Mo3Zn3C in Fd-3m by DFT-r2SCAN -> electric field gradient V_zz at Mo -11.5 ×10²¹ V/m², asymmetry parameter η of the Mo EFG tensor 0.33, Mo quadrupolar coupling constant C_Q (absolute value) 6.14 MHz, highest ν_NQR(Mo) 1.81 MHz, electric field gradient V_zz at C 0.07 ×10²¹ V/m², asymmetry parameter η of the C EFG tensor 0.00